Computed values

The initial uptake of bis(ethylcyclopentadienyl)ruthenium after the inhibitor trimethoxy(propyl)silane (100 Pa; a layer with a one-molecule gap in each cell wherever it stays) on amorphous WO3 with 4.1 OH per nm² (a model of tungsten's native oxide) versus methylated amorphous SiO2 (a model of SiOCH), with 2.8 Si-CH3 and 1.4 OH per nm² (precursor pressure of 10 Pa) was studied in transition-state theory on rev-vdW-DF2//r²SCAN+rVV10 (no better than guessing on published processes) (remark: this method missed its lab check on sticking probabilities; first steps on ideal surfaces, not a film's selectivity; one patch of a glass that a learned potential made; the limits are for a further step that takes 1 s or no time; the slab may have a lower form; this approach missed its lab check on selectivity; uptake on SiOCH may be too high; uptake on oxidised W is rough), where its lower limit of log10 of the uptake rate on oxidised W over that on SiOCH (150 °C) equals 7.7 and its upper limit of log10 of the uptake rate on oxidised W over that on SiOCH (150 °C) equals 10.6. The 12 O atoms (those within 4 Å of the defect) at an O vacancy holding one H (charge -1; as H on metal; the missing O was bonded to 3 In; nearest metals In at 2.1 Å, In at 2.2 Å, In at 2.4 Å, Ga at 2.9 Å and In at 3.5 Å) in amorphous phase of In-Ga-Zn-O with 10:1:1 cation stoichiometry was studied in DFT (r2SCAN) (remark: not checked against measurements; a learned potential made the glass; it may ionize in a larger cell; metals trap two of the electrons, and in HSE06 such forms are almost never as stable as charge +1; includes a lasting rearrangement of the glass; without the cell's charged background, about 0.2 eV higher per unit of positive charge), where its mean initial-state O 1s binding-energy shift (relative to the same atoms without the defect) equals -0.01 eV. a single Zn dopant replacing a host atom 1.8 Å under the Rh(100) surface was studied in rev-vdW-DF2, where its height of Zn above the clean surface's top atoms equals -1.87 Å, its displacement of Zn from the lattice site equals 0.04 Å, its distance from Zn to the nearest Rh equals 2.65 Å, its Bader charge of Zn equals 0.49 e and its largest displacement of a host atom equals 0.03 Å. Within RPBE ΔSCF on r²SCAN+rVV10 geometries, an N atom (bonded to 2 C, and to Ta of the surface) of intact adsorbed pyridine on bare cubic TaN(100), distorted (coverage 0.65 per nm²) (remark: not checked against measurements; the thin slab distorts; the surface is metastable, as it has a lower form; the slab is probably too thin, so it may be 0.4 eV off) is found to have a core-level N 1s binding-energy shift (relative to N bonded to 2 C in gaseous pyridine, after adding the adsorbate-free surface's work function) of -3.00 eV. An O atom (bonded to 1 In and 3 Zn at 1.95 to 2.06 Å) in reduced-density amorphous InGaZnO4 (ρ = 4.75 g cm⁻³) (no defects, quench #3) was studied in r²SCAN with semicore states (remark: such values missed their lab check; a learned potential made the glass), where its quadrupole coupling C_Q of ¹⁷O equals -2.59 MHz. Within DD-PBE0 on HSE06 geometries, Al on La's site in hexagonal La2O3 (P-3m1) (charge +1, spin 1/2, about Cs symmetry, nucleus: La with 7 O at 2.32 to 2.67 Å, 2.67 Å from the atom with the most spin) is found to have a net spin on the atom (in its Voronoi cell) of 0.013 electrons. Within DFT (r2SCAN), N interstitial migration in Al3Sc (scandium trialuminide) (Pm-3m, No. 221) (highest saddle point along the three-dimensional migration path, N adjacent to 2 Al and 2 Sc) is found to have a vibrational energy ħω of N in the fixed host (lower of two modes across the path) of 41 meV and a vibrational energy ħω of N in the fixed host (higher of two modes across the path) of 103 meV. Within B2GP-PLYP-D3(BJ)//ωB97X-D3(BJ), the gas-phase dissociation Ta(NtBu)F → TaF + NtBu (remark: not checked against measurements; spin-contaminated) is found to have a bond dissociation energy at 0 K of 6.23 eV. Within RPBE//r²SCAN+rVV10, the removal of one surface atom as SiH2(g) on Si(110) bearing one H per top Si atom, following adsorption of 4.8 H per nm² (surface unit cell of 1.25 nm²) (remark: not checked against measurements; a rebuilt layer, which a real surface needn't reach; an upper bound) is found to have a removal energy (at the easiest site found, with any ligands taken from the surface) of 2.19 eV. Within ωB97M-V//ωB97X-D3(BJ), the gas-phase DEA reaction CHF2O + e⁻ → COF2⁻ + H (parent molecule: difluoromethoxy radical) (remark: not checked against measurements) is found to have a thermochemical threshold energy at 0 K of 0.20 eV. Within hybrid DFT (HSE06), Ag migration by the interstitial mechanism in HfZrO4 (Pc) (an ordered alloy, path: the lowest for long-range travel along one line, charge +2) (remark: a rival form or path lies close; the supercell may bias an open shell's anisotropy; not checked against measurements) is found to have a slope of the migration barrier with tensile biaxial strain in the (001) plane of -82 meV/% and a slope of the migration barrier with tensile strain under uniaxial stress along [100] of -61 meV/%. the gas-phase protolysis WOF4 + CH3OH → WO(CH3O)F3 + HF was studied in ωB97M-V//ωB97X-D3(BJ) (remark: this method missed its lab check on activation energies; the saddle lies below the separated products), where its activation enthalpy at 298 K (from separated reactants, singlet path) equals -4.4 kJ/mol. Bi_S in 2H-molybdenum(IV) sulfide was studied in r²SCAN+rVV10 with HSE06 band edges (remark: spin-orbit coupling matters here, and is left out; this method missed its lab check), where its transition level above valence band (0/-1) equals 0.34 eV and its transition level below conduction band (0/-1) equals 1.14 eV. O vacancy with added H near the amorphous SiO2/amorphous InGaZnO4 interface (model 2) (depth in a-InGaZnO4 = 1.2 Å, relative to interface 1) was studied in DFT (r2SCAN) (remark: one site in one model; shallow levels aren't counted; the passivant doesn't stay bonded at the defect; the defect moves or rebonds away from this site; its depth differs with its charge), where its stable charge across the gap of amorphous InGaZnO4 equals 3 e. SiCl2I2 on the Ni/Si-terminated (111) surface of NiSi was studied in rev-vdW-DF2, where its zero-point energy change on adsorption equals 0.01 eV, its net Bader charge on the adsorbate equals 0.03 e, its work function change on adsorption (one adsorbate per 1.16 nm²) equals -0.33 eV and its highest harmonic wavenumber of the adsorbate equals 568 cm-1. Within DD-RSH-CAM, B_O in corundum (aluminium oxide) is found to have an emission width at 300 K (electron capture at charge +3) of 1.00 eV. Within ωB97M-V/SMD//B3LYP-D4 with no outer waters, aqueous [NbOCl(OH)3(H2O)]⁻ (distorted octahedral, singlet) is found to have a HOMO energy of -9.646 eV, a LUMO energy (may be a diffuse state) of 0.699 eV, a continuum solvation energy of -296.6 kJ/mol and a dipole moment (about the center of mass) of 7.41 D. Hf3P2 (hafnium phosphide) (Pnma, No. 62) (r2SCAN-optimized geometry with lattice parameters b < c < a) was studied in r²SCAN with spin–orbit coupling + Boltzmann transport with a constant mean free path (remark: not checked against measurements), where its transverse orbital magnetoresistance Δρ/ρ (averaged over three axes, with field times mean free path at 100 T nm) equals 3.0 %, its transverse orbital magnetoresistance Δρ/ρ (averaged over three axes, with field times mean free path at 1000 T nm) equals 65 %, its longitudinal orbital magnetoresistance Δρ/ρ (averaged over three axes, with field times mean free path at 100 T nm) equals 0.75 % and its longitudinal orbital magnetoresistance Δρ/ρ (averaged over three axes, with field times mean free path at 1000 T nm) equals 13 %. Within HSE06 on r²SCAN geometries, a Zn atom (bonded to 4 O at 1.89 to 2.09 Å) in amorphous phase of In-Ga-Zn-O with 5:1:6 cation stoichiometry (no defects, quench #3) (remark: such values missed their lab check; a learned potential made the glass) is found to have a quadrupole coupling C_Q of ⁶⁷Zn of 21.3 MHz. The reaction Mo(CO)6 → Mo(CO)5* + CO at a full inhibitor layer of butylamine (bound by BuNH2 → C4H11N*; 1.7 per nm²), less one molecule per cell, on amorphous Si3N4 with surface densities of 4.3 NH2 and 4.3 NH per nm² (in-plane cell area 1.16 nm², pressure of the gas 10 Pa) was studied in transition-state theory on HSE06-D3(BJ)//r²SCAN+rVV10 (remark: not checked against measurements; its edge-sharing tetrahedra may be unusually reactive; one patch of a glass that a learned potential made; the slab has a lower form; with estimated vibrations), where its Arrhenius activation energy of the reaction from the adsorbed state (250 °C) equals 1.20 eV, its log10 of the rate constant of the reaction from the adsorbed state in s⁻¹ (250 °C) equals 0.7, its log10 of the reverse rate constant in s⁻¹ (250 °C) equals 6.5 and its log10 of the reaction probability per collision (250 °C) equals -10.1. Within hybrid DFT (HSE06), N_O in alpha-quartz silicon dioxide (P3_221, No. 154) (M_tot = 1 μ_B at q = 0, M_tot = 0 μ_B at q = -1) is found to have a transition level above valence band (0/-1) of 3.75 eV and a transition level below conduction band (0/-1) of 4.08 eV. Within r²SCAN with spin–orbit coupling + Boltzmann transport with a constant mean free path, the Ca-Cu-In compound CaCuIn2 (Cmcm, No. 63) (relaxed using the r2SCAN functional, a the shortest axis and b the longest) (remark: not checked against measurements) is found to have a transverse orbital magnetoresistance Δρ/ρ (averaged over three axes, with field times mean free path at 100 T nm) of 1.5 %, a transverse orbital magnetoresistance Δρ/ρ (averaged over three axes, with field times mean free path at 1000 T nm) of 39 %, a longitudinal orbital magnetoresistance Δρ/ρ (averaged over three axes, with field times mean free path at 100 T nm) of 0.49 % and a longitudinal orbital magnetoresistance Δρ/ρ (averaged over three axes, with field times mean free path at 1000 T nm) of 11 %. A Ga atom (bonded to 4 O; 3.24 Å from the defect) at an O vacancy holding two H (charge 0; as two H on metals; the missing O was bonded to 2 In and 1 Ga; nearest metals In at 1.8 Å, Ga at 1.8 Å, In at 2.3 Å, Ga at 3.1 Å and Ga at 3.2 Å) in amorphous phase of In-Ga-Zn-O with 1:3:2 cation stoichiometry was studied in DFT (r2SCAN) (remark: not checked against measurements; a learned potential made the glass; with the core hole its sign may differ), where its initial-state Ga 1s binding-energy shift (relative to its element's mean in the defect-free film) equals 0.10 eV and its initial-state Ga 1s binding-energy shift (relative to the same atom without the defect) equals 0.17 eV. Within rev-vdW-DF2, solid Ga(py)Br3 (molecular crystal, space group P21/c, Z = 4 in the primitive cell) (remark: this method missed its lab check on differences between like compounds; this functional's sublimation energies depend on the pseudopotentials) is found to have a static sublimation energy (no vibrations) of 114.5 kJ/mol, a sublimation enthalpy at 298 K (estimated as the static energy minus 2RT) of 109.6 kJ/mol, an energy to separate the crystal into unrelaxed molecules of 121.7 kJ/mol and an energy change of a free molecule on relaxing from its shape in the crystal of -7.1 kJ/mol.